First-principles data

- orthorhombic TaNS [Pmmn, no. 59]: r2SCAN+D4 average volume per atom 17.5 Å3/atom